Computed values

Formula & System & Theory & Remark & ¹⁷O quadrupolar coupling constant C_Q [MHz] \\
\hline
a-InZnO (In:Zn = 2:1) & O atom (bonded to 3 In and 1 Zn; 3.88 Å from the defect) at an O vacancy (charge +2; the missing O was bonded to 2 In and 1 Zn; nearest metals In at 2.1 Å, Zn at 2.4 Å, In at 3.0 Å, Zn at 3.0 Å and In at 3.2 Å) & HSE06 on r2SCAN geometries & such values missed their lab check; a learned potential made the glass; includes a lasting rearrangement of the glass & 1.95 \\